compound; symmetry; system; functional; remark; result
Li6PtPb2; P-62m; -; MACE-MPA-0 (machine-learned potential); -; "shear modulus (Hill average) 13.46 GPa; Young's modulus (Hill average) 35.07 GPa; elastic constant C11 54.36 GPa; elastic constant C12 15.42 GPa; elastic constant C13 16.24 GPa; elastic constant C33 63.39 GPa"
ZrTaNb4N6; #12; at a pressure of 5 GPa; PBEsol; -; calculated band gap 0.00 eV
Bi6TeSe5; #156; -0.5% (0001) biaxial strain; GFN1-xTB (tight binding); -; volume 27.3 Å³ per atom
CaHfCo5Ni5; #35; [010] axis strained uniaxially by -1.2%; LDA; -; "lattice constant a 4.731 Å; lattice constant b 8.012 Å; lattice constant c 7.696 Å; density 9.185 g/cm³; mean distance to the nearest neighbour 2.373 Å; shortest distance from Hf to its first shell of neighbours 2.536 Å"
purple plague (AuAl2); #225; [001] axis strained uniaxially by +1.5%; PBE; without LO-TO splitting; highest zone-center phonon frequency 256 cm⁻¹
calcite CaCO3; R-3c; +2.25% shear strain between [1-100] and [0001]; r2SCAN; -; "energy relative to the unstrained cell 0.708 meV/atom; shear stress 0.805 GPa"
ordered InP0.5As0.5; #156; -; PET-OMat-S (machine-learned potential); without LO-TO splitting; highest zone-center phonon frequency 286 cm⁻¹
Na6CTe; #47; -; PBE; -; volume 33.3 Å³ per atom
LaNi2PbSi; #107; -; PET-OMat-S (machine-learned potential); -; formation energy -0.47 eV per atom
BiAsSe2Te; -; sheet; PBE; -; mean in-plane Young's modulus of the sheet 56.73 N/m
B2NP; R3m; +2% biaxial strain in the (0001) plane; GFN1-xTB (tight binding); -; "energy relative to the unstrained cell 10.08 meV/atom; mean in-plane stress, positive in tension 8.897 GPa"
PtPdNi2; I4/mmm; on the lattice of CoPdNi2; WC; -; net magnetic moment 0.49 μB per atom